{"formula": "HF2⁻-mediated Si–O bond scission in the SiO2 model cluster Si(OSiH3)2F-OSiH3 in water", "case": "associative pathway, 3 additional explicit waters, etchant concentration 1 mol/L", "xc": "ωB97M-V/C-PCM//B3LYP-D4", "remark": "this method missed its lab check", "ΔG(separated reactants → product complex) at 25 °C [kJ mol⁻¹]": 10.7}
{"formula": "aqueous cleavage of the Hf-O bond of Hf(OH)3-OZr(OH)3 (a cluster model of doped or mixed HfO2) by HF with H3O⁺", "case": "1 M pre-complexed etchant, +3 explicit H2O, new metal-ligand bond forms first", "xc": "PBE0-D3(BJ)/SMD//B3LYP-D4", "remark": "this method missed its lab check; includes the metal's uptake of water; the metal may hold too few waters; forms with a further bridge, which can be much lower, were left out", "ΔG(separated reactants → product complex) at 25 °C [kJ mol⁻¹]": -143.3}